Calculated properties

Ta2ZrN3 (P-62m), (10-10) surface, 9.2 Å film by PBE -> average distance from each atom to its closest neighbor 2.074 angstrom, slab thickness d between the centres of the outermost atoms 8.465 angstrom, minimum interatomic distance 1.931 angstrom
2H-SiC, (10-10) surface plane, film thickness: 13.4 Å, termination: H by PBE -> slab thickness between the outermost non-H nuclei 11.58 angstrom, d_min (non-H atoms only) 1.885 angstrom
As1 In5 P2 Sb2 (Cm, #8), (010) surface plane, d_slab = 6.5 Å by r²SCAN -> specific surface energy 0.57 J/m^2
Mn1 V1 (Pm-3m, #221), (110) surface plane, d_slab = 10.2 Å by LDA (remark: doubtful) -> workfunction 5.05 eV
Ge1 O4 Sn1 (P21/c, #14), (001) surface plane, d_slab = 5.1 Å by HSE06@PBE -> ionization potential (IP) 8.73 eV
C1 N2 Ti2 V1 (Immm, #71), (010) surface plane, d_slab = 4.2 Å by PBEsol -> specific surface energy 1.67 J/m^2
As3 P1 Sn4 (Pm-3m, #221), Te atom occupying a P lattice site (Te_P), substitution level 1/4 by PBE -> cell parameter a 5.804 angstrom, average bond length at the dopant site (6 nearest neighbors) 3.081 angstrom, change in average atomic volume 2.438 %
Al1 In2 Sb3 (P3m1, #156), (11-20) surface plane, d_slab = 9.1 Å by PBEsol -> average distance from each atom to its closest neighbor 2.738 angstrom, slab thickness d between the centres of the outermost atoms 7.619 angstrom, minimum interatomic distance 2.656 angstrom
Hf1 O8 Zr3 (P-42m, #111) by HSE06@PBE -> computed max. energy gap near EF 6.170 eV, computed energy separation between the highest filled and lowest empty states 6.170 eV
Ag2 Cu1 Sn1 (Pmn21, #31), (100) surface plane, d_slab = 4.7 Å by r²SCAN (remark: doubtful: it includes the strain energy of another functional's geometry) -> specific surface energy 0.77 J/m^2
C1 Ge1 Si1 Sn1 (P3m1, #156) by r²SCAN -> cell parameter a 3.728 angstrom, c-axis length 12.32 angstrom
L21 Ru2FeSn, neutral Sn vacancy defect (Vac_Sn), supercell size: 32 atoms by PBEsol -> density of states N(E) averaged over approximately EF ± 0.4 eV 0.893 states/eV per atom, spin polarization near EF 32.87 %, total spin moment ms of the cell 29.16 Bohr magnetons, largest local magnetic moment (spin contribution) 3.008 Bohr magnetons
B33 ZrNi (Cmcm), Mn substituting for Ni, 25% Mn by LDA -> density of states N(E) averaged over approximately EF ± 0.4 eV 0.991 states/eV per atom
Zn2GeP2Cl2 (C2), sheet, 1 layer by PBEsol+D3(BJ) (remark: doubtful) -> conduction band minimum below the vacuum level 3.85 eV
Si4 Ta1 Ti1 (F222, #22) by r²SCAN -> cell parameter a 4.787 angstrom, lattice parameter b 8.300 angstrom, c-axis length 8.588 angstrom, volumetric mass density 6.641 g cm⁻³, average distance from each atom to its closest neighbor 2.535 angstrom, minimum interatomic distance 2.514 angstrom
Cl2 Mg1 Na4 Te2 (I4/mmm, #139), (100) surface plane, d_slab = 11.8 Å by LDA -> conduction band minimum below the vacuum level 3.29 eV